Simulation summary

Calculations on a free-standing (010) film of 6 cation layers cut from polar orthorhombic (Pca21) ZrO2 (polar axis c, with 1 × (O replaced by NH) on each face per 27 Å² cell) with r2SCAN+rVV10 (remark: not checked against measurements; sensitive to the arrangement of H) yield an abs. face-to-face vacuum-level offset of 0.00 eV and an ionisation potential shift relative to the clean slab (measured from the bulk valence band maximum, averaged over the two faces) of -0.84 eV.
With HSE06 on r2SCAN geometries, we obtain for an O atom (bonded to 2 In and 1 Ga; 3.27 Å from the defect) at an O vacancy (charge 0; the missing O was bonded to 1 In and 2 Ga; nearest metals Ga at 1.6 Å, Ga at 1.8 Å, In at 2.2 Å, Ga at 3.2 Å and Ga at 3.5 Å) in amorphous In-Ga oxide (In:Ga = 1:2) (remark: such values missed their lab check; a learned potential made the glass) a C_Q (e²qQ/h) of ¹⁷O of 4.31 MHz.
Calculations on Li2Si [R-3m] (r2SCAN lattice parameters and atomic positions) with LAK + Boltzmann transport with a constant mean free path (remark: not checked against measurements) yield an orbital MR (B ⊥ I, Bλ = 100 T nm, three-axis average) of 0.24 %, an orbital MR (B ⊥ I, Bλ = 1000 T nm, three-axis average) of 18 %, a longitudinal orbital magnetoresistance Δρ/ρ at Bℓ = 100 T nm, averaged over three axes of 0.18 % and a longitudinal orbital magnetoresistance Δρ/ρ at Bℓ = 1000 T nm, averaged over three axes of 12 %.
With LAK, we obtain for Al on Zr's site in a stack of monoclinic ZrO2(010) between TiN(001) electrodes with 5.5 more O per nm² (3.4 Å from the electrode's outer plane at interface 1, in the monoclinic ZrO2, at a site bonded to 7 O, 9.2×10¹³ per cm²) (remark: one site in one model; the defect moves or rebonds away from this site; includes a wider rearrangement of the stack; not checked against measurements) a formation energy with E_F pinned to the electrode's Fermi level, against fcc Al and hcp Zr of 1.78 eV.
With ωB97M-V/C-PCM//B3LYP-D4, we obtain for the rupture of the Si–N bond of Si(NH2)3-NHSiH3 (a molecular model of silicon nitride) by a water molecule aided by the H2PO4⁻ anion under aqueous conditions (with 3 extra explicit water molecules and 1 M etchant, via an associative route) (remark: this method missed its lab check; another path, with a much lower barrier, may be taken instead; ωB97M-V's Si-N barriers are far below those from measured etch rates) a free energy of activation ΔG_act (25 °C, max. rise from reactants or any prior minimum) of 55.9 kJ/mol and a lg(k/s⁻¹) per bond from Eyring theory at 25 °C and c(etchant) = 1 mol/L of 3.0.
With HSE06//r2SCAN+rVV10, we obtain for a rearranged form of bare β-Ga2O3(010), after replacing 5.1 O per nm² by S (cell area 1.37 nm²) a surface-modification-induced change in vacuum level relative to the electrostatic potential at the slab center of 0.16 eV.
With detailed balance with unit sticking on rev-vdW-DF2, we obtain for MoF4 adsorbed on the Mo/N-terminated (001) surface of β-Mo2N (remark: this method missed its lab check on binding energies) a common logarithm of the desorption rate coefficient k_des in s⁻¹ at 200 °C of -36.0, a common logarithm of the desorption rate coefficient k_des in s⁻¹ at 300 °C of -26.3 and a common logarithm of the desorption rate coefficient k_des in s⁻¹ at 400 °C of -19.4.
Calculations on the reaction AlH3(N(CH3)3)* → AlH3* + N(CH3)3* on Ni(111) with rev-vdW-DF2 (remark: this method missed its lab check; it probably has a faster way to split; no saddle, and the path may rise further) yield a barrier along the proposed path, relative to the adsorbed reactant of 1.55 eV and an E_max(proposed path) − E(gas-phase reactant) of -1.38 eV.
Calculations on I trapped at a vacancy in W [Im-3m] (I next to 14 W) with RPBE on rescaled r2SCAN geometries (remark: not checked against measurements; the small cell strains the interstitial, raising its energy) yield a vacancy trapping energy of interstitial iodine neglecting zero-point energy (positive when trapping is favorable) of 12.15 eV and an I–vacancy binding energy (relative to interstitial I, positive for attraction, with r2SCAN ZPE correction) of 12.17 eV.
Calculations on the gas-phase reaction InCl2(NHMe) → InHCl2 + HN=CH2 with ωB97M(2)//PBE0-D3(BJ) (remark: not checked against measurements) yield a ΔH‡ (298 K), one step of 166.6 kJ/mol.
Calculations on the reaction MoOCl4 → MoCl4* + O* at a full inhibitor layer of acetylacetone (enol) (bound by Hacac → C5H7O2* + ½ H2; 3.3 per nm²) on bare Mo(110) slab (supercell area of 1.54 nm²) with rev-vdW-DF2//r2SCAN+rVV10 (remark: not checked against measurements; from a constrained structure, not a true saddle; the adsorbed precursor is ionized, so this holds only at about one per cell; the inhibitors move aside, over an unknown barrier) yield an activation energy E_a referenced to the adsorbed state of 1.40 eV.
With LAK on r2SCAN geometries, we obtain for an O atom (bonded to 2 In, 1 Ga and 1 Zn; 2.97 Å from the defect) at an O vacancy holding one H (charge -1; as H on metal; the missing O was bonded to 3 In; nearest metals In at 1.9 Å, In at 2.0 Å, In at 2.2 Å, Zn at 3.0 Å and In at 3.1 Å) in a-InGaZnO4 (remark: such values missed their lab check; a learned potential made the glass; it may ionize in a larger cell; metals trap two of the electrons, and in HSE06 such forms are almost never as stable as charge +1) a C_Q (e²qQ/h) of ¹⁷O of 2.68 MHz.